{"compound": "NiSnF4", "space_group": "P-1", "method": "HSE06", "calculated min. direct gap [eV]": 4.35, "calculated electronic band gap Eg with SOC included [eV]": 4.27}
{"compound": "C12H19Cl3O2", "space_group": "P2_1", "method": "HSE06", "calculated min. direct gap [eV]": 6.00, "calculated electronic band gap Eg with SOC included [eV]": 5.98}
{"compound": "Tl3Tm2SbS6", "space_group": "C2/m", "method": "HSE06", "remark": "4f levels left out", "calculated min. direct gap [eV]": 1.74, "calculated electronic band gap Eg with SOC included [eV]": 1.25, "calculated spin-orbit-corrected direct band-gap energy [eV]": 1.63}
{"compound": "Na6O(PO4)Cl", "space_group": "F-43m", "method": "HSE06", "calculated min. direct gap [eV]": 4.08, "calculated electronic band gap Eg with SOC included [eV]": 4.03}
{"compound": "C6H13InO3", "space_group": "P1", "method": "HSE06", "calculated min. direct gap [eV]": 5.30, "calculated electronic band gap Eg with SOC included [eV]": 5.25}
{"compound": "KIF2", "space_group": "R-3m", "method": "HSE06", "calculated min. direct gap [eV]": 3.11, "calculated electronic band gap Eg with SOC included [eV]": 2.76, "calculated spin-orbit-corrected direct band-gap energy [eV]": 2.81}
{"compound": "LiTlHgF6", "space_group": "P-31c", "method": "HSE06", "calculated min. direct gap [eV]": 3.48, "calculated electronic band gap Eg with SOC included [eV]": 3.37, "calculated spin-orbit-corrected direct band-gap energy [eV]": 3.37}
{"compound": "Zn5Al2S8", "space_group": "I-4m2", "method": "r²SCAN", "calculated min. direct gap [eV]": 2.95}
{"compound": "C12H14Br2N2Zn", "space_group": "C2/c", "method": "HSE06", "calculated min. direct gap [eV]": 5.11, "calculated electronic band gap Eg with SOC included [eV]": 4.93}
{"compound": "CrTa2O6", "space_group": "P21/c", "method": "HSE06", "calculated min. direct gap [eV]": 1.59, "calculated electronic band gap Eg with SOC included [eV]": 1.37}
{"compound": "YAl3N4", "space_group": "Cm", "method": "HSE06", "calculated min. direct gap [eV]": 4.28, "calculated electronic band gap Eg with SOC included [eV]": 3.70}
{"compound": "HfNb(PO4)3", "space_group": "R3c", "method": "HSE06", "calculated min. direct gap [eV]": 4.68, "calculated electronic band gap Eg with SOC included [eV]": 4.67, "calculated spin-orbit-corrected direct band-gap energy [eV]": 4.67}
{"compound": "La3(BO3)S3", "space_group": "P-1", "method": "HSE06", "calculated min. direct gap [eV]": 2.52, "calculated electronic band gap Eg with SOC included [eV]": 2.49}
{"compound": "K2CeMnO4", "space_group": "P2/m", "method": "r²SCAN+U", "calculated min. direct gap [eV]": 1.56}
{"compound": "half-Heusler ZrRuTe", "method": "HSE06", "calculated min. direct gap [eV]": 1.75, "calculated electronic band gap Eg with SOC included [eV]": 1.70, "calculated spin-orbit-corrected direct band-gap energy [eV]": 1.70}
{"compound": "Ba2PrUO6", "space_group": "I4/m", "method": "HSE06", "remark": "4f levels left out", "calculated min. direct gap [eV]": 3.89}